| Compound | Symmetry | Case | Functional | Result | experiment |
|---|---|---|---|---|---|
| uranium arsenide UAs2 | P4/nmm, tetragonal | - | BEEF-vdW | local spin moment on U 1.90 Bohr magnetons | ordered moment = 1.6 μB (tetragonal, for U, neutron diffraction) |
| beta-GaS | P63/mmc, hexagonal | r2SCAN+rVV10 optimized structure | PBE0 | computed Eg 3.02 eV | band gap = 2.5 eV |